CsLiH4SO5 (Cm), +1.5% biaxial strain in the (001) plane
functional: HSE06@PBE
calculated energy band gap: 5.57 eV

AlB₂Sb₃ (Fmm2, #42)
functional: rev-vdW-DF2
remark: doubtful
b-axis length: 7.441 Å

Li₂VNbO₆ (R3, #146)
functional: PBE+U
remark: doubtful
average electron effective mass: 1.80 m_e

Fe3CoNi8 (P2/m), +3% biaxial strain in the (010) plane
functional: LDA
cell length a: 5.027 Å
b-axis length: 3.310 Å
lattice parameter c: 7.923 Å
D_calc: 9.211 g/cm³
average distance from each atom to its closest neighbor: 2.417 Å
minimum first-shell distance around Ni: 2.418 Å